Compound, Symmetry, Case, Functional, Remark, Result
Mo2SeS3, No. 187, -, r2SCAN+rVV10, -, shortest Mo–S distance 2.41 angstrom; shortest Mo–Se distance 2.51 angstrom
titanium aluminium carbide 312(10-10) surface, No. 194, terminated by a half-occupied layer of TiAl over TiC, DFT-r2SCAN, -, displacement of surface titanium atoms away from the middle of the slab -0.22 angstrom; displacement of surface aluminum atoms away from the middle of the slab -0.35 angstrom
Na3OCl, Pm-3m, "(210) surface, ending in half a plane of NaCl over Na2O, from the bulk band edges", DFT-r2SCAN, -, E_vac − E_VBM 4.34 eV
ZrSnS3, No. 62, Zr_i, r2SCAN+rVV10 with HSE06 band edges, further charges may be stable, free-to-bound emission linewidth at 300 K (electron capture in charge state +4) 0.31 eV
monoclinic zirconium(IV) oxide, No. 14, Al_Zr-N_O, DFT-HSE06, -, total magnetic moment in charge state +3 1 μB; total magnetic moment in charge state +2 0 μB; total magnetic moment in charge state -2 0 μB
BaBi2O4, No. 12, "Vac_O, site 4i at 0.34 0 0.58, in the growth that favours it most", r2SCAN+rVV10 with HSE06 band edges, -, formation energy ΔEf with the Fermi level at the center of the bandgap 0.27 eV
bulk 2H-moly disulfide, No. 194, "Ni_i migration, q = 0", DFT-r2SCAN, -, energy barrier for migration within the (0 0 1) plane 1.15 eV
LaGaTe2, P21/m, "Sb on Te's site, site 2e at 0.72 0.25 0.93, in the growth that favours it most", r2SCAN+rVV10 with HSE06 band edges, further charges may be stable, energy of formation for net charge +1 with the electron chemical potential at the VBM 1.04 eV; energy of formation for net charge 0 with the electron chemical potential at the VBM 1.25 eV; energy of formation for net charge -1 with the electron chemical potential at the VBM 1.30 eV
Na2Li(NH2)3, No. 84, H_i, DFT-HSE06, -, transition level ε(+1/-1) measured from the VBM 3.30 eV; transition level ε(+1/-1) measured down from the CBM 0.69 eV
calcium indium oxide, No. 227, "Ni_In, in the growth that favours it most", r2SCAN with HSE06 band edges, -, formation energy ΔEf with the Fermi level at the center of the bandgap 0.92 eV
C49 zirconium disilicide, -, Cr in dilute solid solution, DFT-r2SCAN, it replaces Zr, enthalpy of dissolution per solute atom at saturation 1.75 eV; solute-induced volume change -5.9 Å³ per solute atom; μ_solute 3.0 μB
KC3O4N3, No. 12, "Vac_N, site 8j at 0.11 0.26 0.79", r2SCAN with HSE06 band edges, -, transition level ε(0/-1) measured from the VBM 1.26 eV; transition level ε(0/-1) measured down from the CBM 0.35 eV
BaGa2Si2O8, No. 15, O_i, r2SCAN with HSE06 band edges, -, transition level ε(+2/+1) measured from the VBM 0.33 eV; transition level ε(+2/+1) measured down from the CBM 5.67 eV; transition level ε(+1/0) measured from the VBM 1.39 eV; transition level ε(+1/0) measured down from the CBM 4.60 eV; transition level ε(0/-1) measured from the VBM 3.00 eV; transition level ε(0/-1) measured down from the CBM 3.00 eV
Na2LuMoO4(PO4), No. 73, "H_i, in the growth that favours it most", r2SCAN with HSE06 band edges, further charges may be stable, formation energy ΔEf with the Fermi level at the center of the bandgap 0.25 eV
Ca2PdPt3Ge4(100) surface, No. 115, terminated by CaPdPtGe2 over CaPt2Ge2, DFT-r2SCAN, -, workfunction 4.08 eV
germanium(IV) selenide, No. 43, "As_Ge, site 16b at 0.12 0.14 -0.02, in the growth that favours it most", r2SCAN+rVV10 with HSE06 band edges, -, energy of formation for net charge +1 with the electron chemical potential at the VBM -0.29 eV; energy of formation for net charge 0 with the electron chemical potential at the VBM 0.97 eV; energy of formation for net charge -1 with the electron chemical potential at the VBM 2.38 eV